{"compound": "HfMn2Ga5", "space_group": "I4/mmm, tetragonal", "method": "DFT-r2SCAN", "bulk modulus [GPa]": 99}
{"compound": "Pd2S", "space_group": "Cmcm, orthorhombic", "method": "DFT-r2SCAN", "density [g/cm³]": 7.47, "energy above competing phases [meV/atom]": 156, "cohesive energy [eV/atom]": 3.90, "states at Fermi level [per eV per atom]": 0.75}
{"compound": "KCaAs", "space_group": "P4/nmm", "method": "DFT-r2SCAN", "magnetic moment [μB per atom]": 0.00}
{"compound": "LaMn6Ge6", "space_group": "Cmmm, orthorhombic", "method": "DFT-r2SCAN", "largest atomic moment [μB]": 3.54, "magnetisation [T]": 0.00, "size of the spin polarisation at Fermi level [%]": 0.00, "lead of parallel spins over the best other order [meV per magnetic atom]": -20}
{"compound": "MgSc2Te4", "space_group": "C2/m, monoclinic", "method": "DFT-HSE06", "magnetic moment [μB per atom]": 0.00}
{"compound": "Cu2ZnGeTe3S", "space_group": "Cm, monoclinic", "method": "DFT-HSE06", "calculated band gap [eV]": 0.49}
{"compound": "La3BiO6", "space_group": "P2_1/m, monoclinic", "method": "DFT-HSE06", "calculated least direct gap [eV]": 4.22}
{"compound": "BaMg6Si2", "space_group": "C2/m, monoclinic", "system": "(31-1) surface", "method": "DFT-r2SCAN", "surface energy [J/m²]": 0.68}
{"compound": "Y6Tl3O2", "space_group": "I4/mmm, tetragonal", "method": "r²SCAN+rVV10", "density [g/cm³]": 7.38, "energy above competing phases [meV/atom]": 66, "cohesive energy [eV/atom]": 5.01, "states at Fermi level [per eV per atom]": 0.37}
{"compound": "D019 Ti3Ga", "space_group": "P6_3/mmc, hexagonal", "system": "(10-10) surface", "method": "DFT-r2SCAN", "work function [eV]": 4.11}
{"compound": "LiMgVO4", "space_group": "Cmcm, orthorhombic", "method": "r²SCAN+rVV10", "magnetic moment [μB per atom]": 0.00}
{"compound": "FeCo6Ga5", "space_group": "P-3m1", "method": "DFT-r2SCAN", "remark": "the magnetic order is undecided", "largest atomic moment [μB]": 3.01, "magnetisation [T]": 0.00, "size of the spin polarisation at Fermi level [%]": 0.00, "lead of parallel spins over the best other order [meV per magnetic atom]": -1}
{"compound": "SmGaSb2", "space_group": "C222_1, orthorhombic", "method": "r²SCAN+rVV10", "formation energy [eV per atom]": -0.76}
{"compound": "Bi16Mg7InO48", "space_group": "Fmmm", "system": "(100) surface", "method": "DFT-r2SCAN", "surface energy [J/m²]": 1.05}
{"compound": "Y3Te2", "space_group": "P-3m1, trigonal", "method": "r²SCAN+rVV10", "bulk modulus [GPa]": 57}
{"compound": "CaNb3O6", "space_group": "Immm, orthorhombic", "method": "DFT-r2SCAN", "energy of a vacancy of O in a face [eV]": 5.96}
{"compound": "SnVO2", "space_group": "R-3m, rhombohedral", "method": "DFT-r2SCAN", "remark": "the magnetic order is undecided", "magnetic moment [μB per atom]": 0.00}
{"compound": "Mo2NiP", "space_group": "P21/m", "method": "DFT-r2SCAN", "density [g/cm³]": 8.71, "energy above competing phases [meV/atom]": 165, "cohesive energy [eV/atom]": 5.09, "states at Fermi level [per eV per atom]": 0.67}
{"compound": "FeNi4Pt4", "space_group": "I4/mmm, tetragonal", "system": "(301) surface", "method": "DFT-r2SCAN", "remark": "on (301), O next to Fe and Ni, H to Pt", "barrier to splitting adsorbed H2O in r2SCAN [eV]": 0.72, "barrier to splitting gaseous H2O in r2SCAN [eV]": 0.11, "transition-state energy for splitting H2O in r2SCAN [eV]": 0.115}
{"compound": "PbGe(BO3)2", "space_group": "R-3, rhombohedral", "method": "r²SCAN+rVV10", "formation energy [eV per atom]": -2.16}
{"compound": "In2SnTe", "space_group": "I-42d", "method": "vdW-DF3-opt2", "formation energy [eV per atom]": -0.10}
{"compound": "Fe8Ga", "space_group": "I4/mmm", "system": "(101) surface", "method": "DFT-r2SCAN", "surface energy [J/m²]": 2.26}
{"compound": "LiPdSb", "space_group": "P6_3/mmc, hexagonal", "system": "(10-12) surface", "method": "DFT-r2SCAN", "surface energy [J/m²]": 0.51}
{"compound": "La3SnTe2", "space_group": "C2/c, monoclinic", "method": "r²SCAN+rVV10", "shear modulus [GPa]": 31, "Young's modulus [GPa]": 78}
{"compound": "fluoranil", "space_group": "P2_1/c, monoclinic", "system": "Cr_C center", "method": "the study of a defect (r²SCAN+rVV10, against HSE06's band edges)", "defect's formation energy in mid-gap, under the growth that favours it [eV]": 4.74}
{"compound": "SrCa3Ni4(SO4)8", "space_group": "C2", "system": "(10-1) surface", "method": "r²SCAN+U", "surface energy [J/m²]": 0.71}
{"compound": "La3SbO7", "space_group": "Cmcm, orthorhombic", "system": "(110) surface", "method": "DFT-r2SCAN", "surface energy [J/m²]": 1.09}
{"compound": "Cs2Cd2S3", "space_group": "C2/m, monoclinic", "method": "HSE06+D3", "magnetic moment [μB per atom]": 0.00}
{"compound": "Ge8Se7S", "space_group": "P-1, triclinic", "method": "r²SCAN+rVV10", "magnetic moment [μB per atom]": 0.00}
{"compound": "scheelite-type silver pertechnetate", "space_group": "I4_1/a, tetragonal", "method": "DFT-HSE06", "calculated least direct gap [eV]": 2.93}
{"compound": "La6Sn3O2", "space_group": "Cmmm", "method": "DFT-r2SCAN", "volume [Å³ per atom]": 30.6}
{"compound": "Cu3Au5", "space_group": "P4/mmm", "method": "DFT-r2SCAN", "shear modulus [GPa]": 28, "Young's modulus [GPa]": 79}